Calculated properties

formula; theory; remark; result
amorphous Te0.56Se0.24Ge0.11Sb0.09; r2SCAN with HSE06's shift; a learned potential made the glass; optical constant n at 1550 nm 4.105
amorphous La0.51Ti0.49Ox; r2SCAN with HSE06's shift; a learned potential made the glass; "calculated Tauc optical gap 4.59 eV; optical constant n at 633 nm 2.146"
amorphous Zn0.62Ga0.26In0.06Si0.06Ox; r2SCAN+rVV10; a learned potential made the glass; "mass density 5.340 g/cc; E-modulus 96.4 GPa; mean cation coordination number 4.38; mean bond distance 1.954 Å; per-atom formation energy -1.82 eV per atom"
amorphous Hf42Al29Zr20La9 oxide; r2SCAN with HSE06's shift; a learned potential made the glass; "calculated Tauc optical gap 5.46 eV; optical constant n at 633 nm 2.012"
amorphous zinc gallium indium oxide (Zn0.8Ga0.14In0.06O1.1); r2SCAN; a learned potential made the glass; low-frequency dielectric constant 12.5
amorphous Te0.72Sb0.21Ge0.07; r2SCAN with HSE06's shift; a learned potential made the glass; optical constant n at 1550 nm 5.051
amorphous B63Al21Zn16 oxide; r2SCAN; a learned potential made the glass; low-frequency dielectric constant 5.83
amorphous As46Sb12Te42; a learned potential; -; "mass density 5.433 g/cc; atomic density (N) 31.87 atoms/nm³; average coordination 2.789"